crystal	symmetry	system	functional	remark	result
O3 adsorbed on α-cristobalite SiO2(101) with 4.9 NH2 per nm²	-	coverage 0.61 per nm², intact	ωB97M-V//r2SCAN+rVV10	not checked against measurements; the surface is metastable, as it has a lower form; at best metastable, as a reacted form is lower in r2SCAN+rVV10	electronic adsorption energy ΔE_ads, exothermic negative -0.10 eV
Mo(110) surface with a 1/2 ML (2×1) oxygen overlayer in threefold sites	-	surface Mo atom (bonded to H, 2 O and 10 Mo; 1.1 Å below the adsorbate-free surface's top heavy atom) beside reacted SiH2(NHtBu)2 (split into C8H21N2Si (on O) and H (on Mo)), areal coverage of 0.55 per square nanometer	r2SCAN+rVV10	other products may be lower	molybdenum–hydrogen bond length 2.04 Å; d_min(Mo–O) 2.08 Å; d_max(Mo–O) 2.11 Å; minimum bond distance r_min(Mo–Mo) 2.63 Å; max. Mo-Mo bond distance 3.21 Å
single Cs adatom on suspended single-layer 1H-MoS₂ in which one vertical S pair is replaced by O	-	as adsorbed	r2SCAN+rVV10	-	Q_B(Cs) 0.92 e; shortest Cs–O interatomic distance 2.75 Å
a 4-atom Mg cluster on θ-TaN(0001), with a full layer of NH in the places of the next N	-	unreacted with the surface	RPBE	the same calculation in r2SCAN+rVV10 missed its lab check; rests on an intact structure that is metastable against reacting with the surface; an idealized termination	relative energy of the upright or heaped isomer with respect to the flat-lying isomer -0.42 eV
gas-phase dissociative ionization e⁻ + CoCp(CO)(py) → CoCp(py)⁺ + CO + 2 e⁻	-	py: pyridine	ωB97M-V//ωB97X-D3(BJ)	not checked against measurements; a ground state's spin is unsure	0 K thermochemical threshold energy 6.46 eV
interstitial O near the interface of orthorhombic Hf0.5Zr0.5O2(100) on amorphous SiO2	-	0.4 Å into the orthorhombic Hf0.5Zr0.5O2 from interface 1, bonded to 1 Hf + 2 O at charge +2, bonded to 1 Hf + 1 Si + 1 Zr at charge -2	HSE06 hybrid DFT	one site in one model; a metastable level; the defect moves or rebonds away from this site; this method missed its lab check	CTL (+2/0) relative to the o-Hf₀.₅Zr₀.₅O₂ VBM 1.37 eV; CTL (0/-1) relative to the o-Hf₀.₅Zr₀.₅O₂ VBM 2.57 eV; trap depth ε(0/-1) below the o-Hf₀.₅Zr₀.₅O₂ CBM 3.00 eV; 0/-1 CTL referenced to the VBM of amorphous SiO₂ 3.14 eV; energy from the 0/-1 transition level up to the amorphous SiO₂ CBM 4.34 eV; CTL (-1/-2) relative to the o-Hf₀.₅Zr₀.₅O₂ VBM 1.55 eV
theta-Al₂O₃	#12	Ga(Al)-Hᵢ pair, charge state +1, C1 symmetry	HSE06 at r2SCAN's lattice	-	shortest H–O bond length at the defect (100-site supercell, single k-point) 1.077 Å; d(H···O) to the closest acceptor faced by the defect H (100-site supercell, 1 k-point) 1.345 Å
H/Ge(100)-(2×1) with H-Ge-Ge-H dimers	-	etch step (*Ge)2Ge(OH)2 + H2O(g) + H2O(g) → (*Ge)Ge(OH)3 + *GeH + H2O(g) (H2O breaking the Ge-Ge back bond, with a second H2O as the proton's relay; once the site has reacted with 1 H2O), supercell cross-section 1.28 nm²	transition-state theory on HSE06-D3(BJ)//r2SCAN+rVV10 with a ωB97M-V cluster correction	r2SCAN+rVV10 missed its lab check on barriers	log₁₀[k(25 °C)/s⁻¹] for reaction from the adsorbed complex -27.3; log₁₀[k(250 °C)/s⁻¹] for reaction from the adsorbed complex -10.5; log₁₀[k(600 °C)/s⁻¹] for reaction from the adsorbed complex -1.6